Calculations on orthorhombic ordered Sc$_{0.25}$Al$_{0.75}$N (Amm2, #38) (temperature: 300, grain: 20, mass of: Sc, mass: 69.7) with Boltzmann equation in r2SCAN, with Sc's mass set to 69.7 yield a mean LTC at room temperature and 20 nm grain size from BTE calculations with the r2SCAN meta-GGA after changing one element's atomic mass of 17.15 W/m-K.

Calculations on tetragonal BeZnSe$_2$ (I$\bar{4}$2d, #122) (temperature: 300, grain: 20, mass of: Zn, mass: 200.6) with Boltzmann equation in r2SCAN, with Zn's mass set to 200.6 yield a mean LTC at room temperature and 20 nm grain size from BTE calculations with the r2SCAN meta-GGA after changing one element's atomic mass of 1.39 W/m-K.

With Boltzmann equation in r2SCAN, with In's mass set to 42.3, we obtain for hexagonal InGaO3 (P63/mmc) (temperature: 300, grain: 20, mass of: In, mass: 42.3) a mean LTC at room temperature and 20 nm grain size from BTE calculations with the r2SCAN meta-GGA after changing one element's atomic mass of 8.64 W/m-K.

Calculations on monoclinic AgSrO$_2$ (C2/m, #12) (temperature: 300, grain: 20, mass of: Sr, mass: 24.0) with Boltzmann equation in r2SCAN, with Sr's mass set to 24 yield a mean LTC at room temperature and 20 nm grain size from BTE calculations with the r2SCAN meta-GGA after changing one element's atomic mass of 3.87 W/m-K.